| crystal | system | method | remark | Bader charge of the reacting O atom at the transition state [e] | Bader charge of the reacting Si atom at the transition state [e] | Bader charge of the reacting Hf atom at the transition state [e] | Bader charge of the reacting N atom at the transition state [e] |
|---|---|---|---|---|---|---|---|
| non-crystalline SiO₂ with 4.1 surface OH groups per square nanometer | reaction O-[C4H12NSi]* + HfCp(NMe2)3 → O-Hf(C5H5)(NMe2)2* + [C4H12NSi]NMe2 (HfCp(NMe2)3 = (cyclopentadienyl)tris(dimethylamido)hafnium) at a full inhibitor layer of bis(dimethylamino)dimethylsilane (bound by SiMe2(NMe2)2 + H* → SiC4H12N* + C2H7N; 2.1 per nm²), less one molecule per cell,, slab cell with a surface area of 1.45 nm² | r²SCAN+rVV10 | one patch of a glass that a learned potential made; the reference layer relaxed to a lower form; the slab has a lower form | -1.68 | 3.05 | 2.36 | -1.28 |